Calculated properties

1. Sc4Ni3Ga (#166): r2SCAN Re εr at 633 nm wavelength 2.2, imaginary permittivity ε″ at 633 nm 9.4
2. ZnInSnSe4 (Imma): r2SCAN+rVV10 Re εr at 633 nm wavelength 9.4, imaginary permittivity ε″ at 633 nm 2.3
3. LaSc2O4 (Cmcm): r2SCAN Re εr at 633 nm wavelength 0.68, imaginary permittivity ε″ at 633 nm 0.97
4. BaCu2In3 (#191): r2SCAN Re εr at 633 nm wavelength -12, imaginary permittivity ε″ at 633 nm 16
5. Ti3Rh4Au (#166): r2SCAN Re εr at 633 nm wavelength 13, imaginary permittivity ε″ at 633 nm 21
6. Zr5C4N (#166): r2SCAN Re εr at 633 nm wavelength 9.1, imaginary permittivity ε″ at 633 nm 14
7. CaHfNbIr2 (#119): r2SCAN Re εr at 633 nm wavelength 2.1, imaginary permittivity ε″ at 633 nm 12
8. TaW5 (C2/m): r2SCAN Re εr at 633 nm wavelength 0.10, imaginary permittivity ε″ at 633 nm 25